Relaxed structures from a DFT study of Mg on Ga's site in GaAlSb2 (P-4m2)

They can include metastable forms and reference structures, such as a clean host or a free molecule. Learned potentials proposed many of the starting structures, and made any amorphous part.

A periodic cell (Al12Ga11MgSb24, charge -1), relaxed in r2SCAN+rVV10:
48
Lattice="-4.3383 -8.6766 -6.1288 4.3383 -8.6766 6.1288 -8.6766 4.3383 6.1288" pbc="T T T"
Al -6.497 -6.473 -3.051
Al -2.176 -10.886 -3.048
Al -2.175 -6.452 -3.039
Sb -2.156 -8.669 -1.566
Sb -2.159 -13.051 -1.521
Sb -6.499 -8.673 -1.542
Sb -6.491 -4.32 -1.5
Sb -2.135 -4.3 -1.501
Ga -0.016 -13.027 0.025
Ga -4.315 -8.668 -0.031
Mg -13.008 -4.334 0.002
Ga -8.666 -4.326 -0.009
Ga -4.312 -4.325 0.004
Ga 0.015 -4.332 0.032
Sb -4.325 -10.832 1.486
Sb -0.019 -10.84 1.485
Sb -8.685 -6.507 1.516
Sb -4.344 -6.509 1.511
Sb -0.017 -6.519 1.495
Sb -8.692 -2.161 1.528
Sb -4.327 -2.16 1.526
Sb 0.011 -15.12 1.587
Sb 0.004 -2.231 1.583
Al -6.476 -10.853 3.043
Al 2.13 -10.843 3.042
Al 2.135 -6.53 3.047
Al -2.171 -10.846 3.058
Al -6.516 -6.512 3.062
Al -2.176 -6.513 3.062
Al -6.508 -2.154 3.058
Al -2.158 -2.201 3.085
Sb -6.432 -13.01 4.544
Sb 2.114 -8.691 4.54
Sb -6.534 -8.686 4.597
Sb -2.201 -8.682 4.6
Sb -2.196 -4.36 4.625
Sb -6.504 -4.333 4.593
Sb -6.507 0.013 4.602
Ga -4.366 -8.676 6.124
Ga -0.005 -8.692 6.081
Ga -8.685 -4.335 6.109
Ga 0.001 -4.349 6.121
Ga -4.328 -0.004 6.122
Ga -4.353 -4.357 6.155
Sb 0.023 -6.535 7.623
Sb -4.343 -6.526 7.671
Sb -4.342 -2.171 7.657
Al -2.129 -6.496 9.174

A periodic cell (Al24Ga23MgSb48, charge -1), relaxed in r2SCAN+rVV10:
96
Lattice="8.6766 0 -12.2576 4.3383 13.0149 -6.1288 8.6766 4.3383 12.2576" pbc="T T T"
Al 10.859 10.812 -15.306
Sb 10.84 8.655 -13.762
Sb 10.855 13.015 -13.798
Sb 15.174 13.01 -13.811
Ga 8.681 8.677 -12.251
Ga 8.692 13.014 -12.27
Ga 13.021 13.014 -12.27
Ga 8.672 4.353 -12.22
Ga 13.019 8.671 -12.248
Sb 8.693 10.845 -10.751
Sb 17.336 15.163 -10.757
Sb 8.68 2.238 -10.679
Sb 8.676 6.53 -10.723
Sb 13.018 6.5 -10.729
Sb 13.021 10.848 -10.735
Al 6.521 2.2 -9.182
Al 10.835 2.207 -9.175
Al 6.508 6.522 -9.184
Al 10.848 6.516 -9.187
Al 15.191 10.847 -9.195
Al 6.54 10.861 -9.201
Al 10.851 10.855 -9.197
Sb 10.835 8.69 -7.655
Sb 6.586 13.016 -7.697
Sb 10.879 13.02 -7.651
Sb 15.201 13.013 -7.65
Sb 6.5 4.359 -7.639
Sb 10.862 4.361 -7.627
Sb 6.499 8.69 -7.647
Sb 15.187 8.681 -7.65
Ga 4.344 4.337 -6.124
Ga 8.677 4.343 -6.125
Ga 13.022 4.348 -6.109
Ga 4.34 8.661 -6.097
Ga 8.668 8.687 -6.125
Ga 13.004 8.69 -6.145
Ga 8.702 13.018 -6.15
Ga 13.037 13.02 -6.129
Ga 17.369 13.018 -6.126
Sb 4.355 2.17 -4.624
Sb 8.679 2.166 -4.611
Sb 4.334 6.485 -4.597
Sb 8.673 6.513 -4.605
Sb 13 6.535 -4.616
Sb 4.337 10.771 -4.552
Sb 13.017 10.85 -4.608
Sb 17.353 10.844 -4.604
Sb 8.67 10.855 -4.602
Sb 13.015 15.185 -4.597
Sb 17.364 15.188 -4.605
Al 2.202 2.155 -3.073
Al 6.514 2.171 -3.066
Al 10.844 2.168 -3.066
Al 2.168 6.494 -3.054
Al 6.505 6.505 -3.058
Al 10.839 6.513 -3.061
Al 15.154 6.5 -3.07
Al 6.495 10.806 -3.054
Al 10.842 10.844 -3.068
Al 15.184 10.836 -3.058
Al 15.194 15.182 -3.065
Sb 15.106 4.334 -1.579
Sb 2.152 4.325 -1.517
Sb 6.488 4.336 -1.518
Sb 10.81 4.339 -1.526
Sb 6.524 8.658 -1.496
Sb 10.848 8.68 -1.514
Sb 15.194 8.669 -1.516
Sb 10.844 13.01 -1.521
Sb 15.184 13.012 -1.52
Ga 4.32 4.328 0.005
Ga 8.654 4.332 -0.001
Ga 12.99 4.333 -0.032
Ga 8.685 8.66 0.022
Ga 13.023 8.669 0.006
Ga 8.652 13.004 -0.025
Ga 13.014 13.021 0.009
Sb 4.331 2.162 1.531
Sb 8.68 6.491 1.539
Sb 13.024 6.494 1.522
Sb 8.683 10.845 1.52
Sb 13.015 10.845 1.525
Sb 13.016 15.184 1.541
Al 10.812 15.19 3.05
Al 6.501 2.168 3.069
Al 6.507 6.505 3.075
Al 10.859 6.502 3.067
Al 10.848 10.853 3.072
Sb 6.512 4.337 4.615
Sb 10.848 4.336 4.609
Sb 10.847 8.676 4.608
Sb 10.859 13.022 4.609
Ga 8.682 4.336 6.143
Ga 8.679 8.665 6.14
Mg 13.013 17.351 6.128
Sb 8.677 6.503 7.672

A periodic cell (Al12Ga11MgSb24, charge -1), relaxed in HSE06:
48
Lattice="-4.3383 -8.6766 -6.1288 4.3383 -8.6766 6.1288 -8.6766 4.3383 6.1288" pbc="T T T"
Al -2.174 -10.885 -3.047
Al -6.494 -6.472 -3.05
Al -2.175 -6.453 -3.042
Sb -2.154 -8.668 -1.572
Sb -2.162 -13.053 -1.528
Sb -6.502 -8.675 -1.549
Sb -6.489 -4.319 -1.506
Sb -2.138 -4.302 -1.508
Ga -0.018 -13.024 0.024
Ga -4.316 -8.666 -0.033
Mg -13.008 -4.336 0.006
Ga -8.668 -4.324 -0.011
Ga -4.313 -4.327 0.008
Ga 0.013 -4.33 0.03
Sb -4.326 -10.83 1.49
Sb -0.016 -10.842 1.494
Sb -8.685 -6.504 1.52
Sb -4.341 -6.511 1.52
Sb -0.018 -6.516 1.499
Sb -8.689 -2.164 1.536
Sb -4.328 -2.157 1.53
Sb 0.01 -15.117 1.591
Sb 0.006 -2.234 1.591
Al -6.474 -10.852 3.044
Al 2.133 -10.842 3.043
Al 2.135 -6.53 3.044
Al -2.172 -10.847 3.055
Al -6.516 -6.513 3.059
Al -2.174 -6.513 3.063
Al -6.505 -2.154 3.06
Al -2.158 -2.202 3.083
Sb -6.436 -13.012 4.537
Sb 2.115 -8.69 4.534
Sb -6.533 -8.685 4.592
Sb -2.204 -8.683 4.593
Sb -2.194 -4.359 4.619
Sb -6.508 -4.335 4.586
Sb -6.505 0.015 4.596
Ga -4.366 -8.677 6.128
Ga -0.006 -8.69 6.079
Ga 0.001 -4.351 6.125
Ga -8.686 -4.337 6.113
Ga -4.329 -0.006 6.126
Ga -4.355 -4.354 6.153
Sb 0.026 -6.537 7.631
Sb -4.343 -6.523 7.675
Sb -4.339 -2.174 7.666
Al -2.129 -6.497 9.172

A periodic cell (Al12Ga11MgSb24, net moment 1 μB), relaxed in HSE06:
48
Lattice="-4.3383 -8.6766 -6.1288 4.3383 -8.6766 6.1288 -8.6766 4.3383 6.1288" pbc="T T T"
Mg -4.335 -8.654 -6.106
Al -2.163 -10.876 -3.046
Al -6.511 -6.471 -3.049
Al -2.157 -6.448 -3.042
Sb -2.152 -8.661 -1.559
Sb -2.166 -13.053 -1.525
Sb -6.506 -8.674 -1.54
Sb -6.491 -4.309 -1.5
Sb -2.138 -4.29 -1.502
Ga -0.011 -13.016 -0.005
Ga -8.668 -8.679 -0.001
Ga -4.319 -8.662 -0.041
Ga -8.666 -4.32 -0.017
Ga -4.313 -4.325 0
Sb -4.329 -10.829 1.488
Sb -0.012 -10.837 1.498
Sb -8.683 -6.498 1.525
Sb -4.343 -6.508 1.519
Sb -0.016 -6.501 1.505
Sb -8.681 -2.156 1.537
Sb -4.332 -2.154 1.531
Sb 0.01 -15.08 1.623
Sb 0.006 -2.234 1.614
Al -6.473 -10.856 3.038
Al -2.173 -10.848 3.039
Al 2.139 -10.833 3.035
Al 2.138 -6.53 3.037
Al -6.514 -6.506 3.051
Al -2.176 -6.511 3.051
Al -6.503 -2.15 3.055
Al -2.169 -2.198 3.08
Sb -6.445 -13.008 4.558
Sb -6.526 -8.682 4.588
Sb -2.207 -8.684 4.59
Sb 2.117 -8.684 4.553
Sb -2.194 -4.363 4.621
Sb -6.504 -4.332 4.59
Sb -6.498 0.019 4.599
Ga -4.364 -8.673 6.117
Ga -0.015 -8.688 6.069
Ga -8.678 -4.325 6.105
Ga -4.353 -4.349 6.146
Ga -0.002 -4.348 6.116
Ga -8.655 0.025 6.139
Sb 0.018 -6.533 7.633
Sb -4.341 -6.52 7.675
Sb -4.338 -2.173 7.671
Al -2.133 -6.488 9.169

A periodic cell (Al12Ga11MgSb24, charge -1), relaxed in DD-RSH-CAM:
48
Lattice="-4.3383 -8.6766 -6.1288 4.3383 -8.6766 6.1288 -8.6766 4.3383 6.1288" pbc="T T T"
Al -2.177 -10.881 -3.052
Al -6.493 -6.475 -3.054
Al -2.174 -6.458 -3.044
Sb -6.501 -8.674 -1.553
Sb -2.16 -8.67 -1.571
Sb -2.162 -13.046 -1.534
Sb -6.496 -4.32 -1.513
Sb -2.14 -4.305 -1.515
Ga -0.018 -13.033 0.024
Ga -8.667 -8.681 -0.003
Ga -4.32 -8.666 -0.028
Ga -0.01 -8.675 -0.014
Mg -13.007 -4.337 0.004
Ga -8.674 -4.325 -0.011
Ga -4.317 -4.326 0.005
Ga 0.013 -4.323 0.03
Sb -4.325 -10.833 1.497
Sb -0.014 -10.845 1.496
Sb -8.684 -6.505 1.526
Sb -4.34 -6.507 1.524
Sb -0.014 -6.513 1.503
Sb -8.686 -2.163 1.538
Sb -4.327 -2.158 1.534
Sb 0.012 -15.133 1.59
Sb 0.004 -2.22 1.588
Al -6.478 -10.855 3.045
Al 2.135 -10.839 3.046
Al 2.137 -6.53 3.05
Al -2.17 -10.846 3.056
Al -6.515 -6.513 3.061
Al -2.172 -6.514 3.062
Al -6.505 -2.156 3.059
Al -2.156 -2.198 3.081
Sb -6.445 -13.011 4.538
Sb 2.126 -8.689 4.537
Sb -6.533 -8.686 4.586
Sb -2.2 -8.683 4.591
Sb -2.195 -4.358 4.611
Sb -6.508 -4.336 4.584
Sb -6.504 0.01 4.591
Ga -4.366 -8.676 6.127
Ga 0 -8.689 6.081
Ga -0.001 -4.351 6.123
Ga -4.355 -4.354 6.153
Sb 0.023 -6.534 7.637
Sb -4.342 -6.523 7.679
Sb -4.341 -2.171 7.667
Al -2.131 -6.496 9.178

A periodic cell (Al12Ga11MgSb24, net moment 1 μB), relaxed in DD-RSH-CAM:
48
Lattice="-4.3383 -8.6766 -6.1288 4.3383 -8.6766 6.1288 -8.6766 4.3383 6.1288" pbc="T T T"
Mg -4.334 -8.661 -6.115
Al -2.164 -10.872 -3.051
Al -6.509 -6.473 -3.053
Al -2.158 -6.454 -3.044
Sb -2.158 -8.664 -1.56
Sb -2.168 -13.046 -1.531
Sb -6.505 -8.67 -1.543
Sb -6.495 -4.311 -1.509
Sb -2.143 -4.29 -1.51
Ga -0.011 -13.027 -0.005
Ga -8.666 -8.678 -0.001
Ga -4.322 -8.662 -0.034
Ga -8.671 -4.322 -0.017
Ga -4.317 -4.322 -0.001
Sb -4.329 -10.831 1.497
Sb -0.011 -10.842 1.503
Sb -8.681 -6.499 1.53
Sb -4.343 -6.504 1.524
Sb -0.012 -6.501 1.511
Sb -8.682 -2.156 1.54
Sb -4.33 -2.153 1.536
Sb 0.01 -15.102 1.62
Sb 0.003 -2.224 1.614
Al -6.477 -10.858 3.039
Al -2.173 -10.845 3.043
Al 2.143 -10.83 3.036
Al 2.143 -6.528 3.041
Al -6.513 -6.507 3.054
Al -2.175 -6.509 3.051
Al -6.503 -2.152 3.054
Al -2.168 -2.193 3.082
Sb -6.452 -13.005 4.557
Sb -6.525 -8.684 4.584
Sb -2.202 -8.68 4.588
Sb 2.125 -8.683 4.553
Sb -2.194 -4.361 4.614
Sb -6.504 -4.332 4.586
Sb -6.496 0.017 4.594
Ga -4.362 -8.671 6.118
Ga -0.009 -8.685 6.072
Ga -8.679 -4.327 6.104
Ga -4.352 -4.348 6.145
Ga -0.003 -4.348 6.117
Ga -8.657 0.029 6.135
Sb 0.016 -6.531 7.641
Sb -4.337 -6.518 7.679
Sb -4.339 -2.172 7.671
Al -2.134 -6.486 9.176
